With transition-state theory on r²SCAN+rVV10, we obtain for a single Ni adatom at an A step (with a square microfacet) of Ag(111) (remark: this method missed its lab check on barriers; functionals disagree on its spin) a Γ_hop per path for step descent at 25 °C of 21000 s⁻¹, a Γ_hop per path for step descent at 100 °C of 860000 s⁻¹, a Γ_hop per path for step descent at 250 °C of 6e+07 s⁻¹ and a Γ_hop per path for step descent at 400 °C of 6.3e+08 s⁻¹.